DFT (PBEsol) run on monoclinic GaAlO3(100) surface, 11.8-Å-thick slab finished: electron affinity χ = 4.07 eV
DFT-LDA run on YSc2InN4(100) surface in I4/mmm, 9.3-Å-thick slab finished: electron affinity χ = 3.17 eV
DFT (PBE) run on ZnTe(110) surface, 13.1-Å-thick slab finished: electron affinity χ = 3.62 eV [measured: ZnTe (zincblende, F-43m): electron affinity 3.53 eV]
HSE06 hybrid DFT run on Ga2PSb(100) surface in Pmn21, 8.3-Å-thick slab finished: electron affinity χ = 3.60 eV
PBE+D3(BJ) run on InGaNAs(11-20) surface in P3m1, 5.6-Å-thick slab finished: electron affinity χ = 4.55 eV
r2SCAN meta-GGA run on SiSn in Pmma, (001) surface, 18.3 Å film, hydrogen-capped finished: electron affinity χ = 4.09 eV
HSE06 hybrid DFT run on InGaAlAs3 in Imm2, (100) surface, 8.3 Å film finished: electron affinity χ = 3.71 eV
PBEsol+D3(BJ) run on In2PSb(11-20) surface in R3m, 8.8-Å-thick slab finished: electron affinity χ = 3.79 eV
PBE+D3(BJ) run on In2Al3P2As3(11-20) surface in R3m, 8.2-Å-thick slab finished: electron affinity χ = 4.08 eV
DFT (PBEsol) run on BaSnPCl, 2D sheet (remark: doubtful) finished: electron affinity χ = 3.77 eV
HSE06@PBE run on Li2O in Fm-3m, (111) surface, 13.2 Å film finished: electron affinity χ = 0.89 eV
DFT (PBE) run on PbSb2O6 in P-31m, (11-20) surface, 5.4 Å film finished: electron affinity χ = 4.40 eV
r2SCAN meta-GGA run on AlBN2, (11-20) slab, ~7 Å thick, indexed on the ordered crystal's axes finished: electron affinity χ = 2.23 eV
r2SCAN+D3(BJ) run on GeO2(001) surface in C2/m, 12.8-Å-thick slab finished: electron affinity χ = 5.64 eV
WC run on GeCSi4(110) surface in P-1, 13.8-Å-thick slab finished: electron affinity χ = 4.78 eV
DFT-LDA run on α-SnO, 2D sheet, 3 ML finished: electron affinity χ = 4.10 eV [measured: SnO (P4/nmm): electron affinity 3.8 eV (printed film about 4 nm thick, UPS)]
rVV10 run on GaAsP2Se6 in R3, sheet, 2 layers finished: electron affinity χ = 4.53 eV
DFT-LDA run on CdZn2S2Se(100) surface in I-4m2, 5.9-Å-thick slab finished: electron affinity χ = 4.08 eV
rev-vdW-DF2 run on Janus PtSSe in P3m1, sheet, 2 layers (remark: doubtful) finished: electron affinity χ = 5.28 eV
DFT (PBE) run on La2O2Se(11-20) surface in P-3m1, 6.1-Å-thick slab finished: electron affinity χ = 1.89 eV
DFT (PBE) run on ZrS2 in P21/c, (001) surface, 12.4 Å film finished: electron affinity χ = 4.31 eV
DFT-LDA run on alpha-V2O5(010) surface in Pmmn, 5.8-Å-thick slab finished: electron affinity χ = 5.49 eV [measured: V2O5 (Pmmn): electron affinity 6.46 eV]
HSE06@PBE run on PbCl2-type BaCl2(010) surface, 9.4-Å-thick slab finished: electron affinity χ = 1.40 eV
DFT-LDA run on Sb4SeTe5 in P2/m, 2D sheet, 2 ML finished: electron affinity χ = 4.42 eV